Calculated properties

hydrogenated amorphous silicon, with 10% H (modelled as H12Si108), reaction Si-Si + HF → Si-F + H-Si of one molecule with one Si-Si bond, at one 2.36 Å bond picked as typical, with the attacked Si bonded to 4 Si, and the leaving Si to 4 Si at angles of 88°, 102° and 111° to the bond, with the molecule beside it, before it reacts by r2SCAN+rVV10 (remark: a learned potential made the glass) → interatomic distance between the attacked and leaving silicon atoms 2.36 Å, distance between the attacked Si and the F of the molecule 3.06 Å, F–H distance (F from the molecule, H the transferred atom) 0.98 Å, distance d(Si–H) between the leaving and transferred atoms 3.35 Å
silicon-rich hydrogenated amorphous silicon nitride (SiN:H) with 13% H (modelled as Si52N56H16), reaction Si-Si + HF → Si-F + H-Si of one molecule with one Si-Si bond, at one 2.41 Å bond picked as typical, with the attacked Si bonded to 1 H, 2 N and 1 Si, and the leaving Si to 3 N and 1 Si at angles of 107°, 110° and 111° to the bond, with the molecule beside it, before it reacts by r2SCAN+rVV10 (remark: the glass is a bond-switching model) → interatomic distance between the attacked and leaving silicon atoms 2.42 Å, distance between the attacked Si and the F of the molecule 2.53 Å, F–H distance (F from the molecule, H the transferred atom) 1.02 Å, distance d(Si–H) between the leaving and transferred atoms 3.43 Å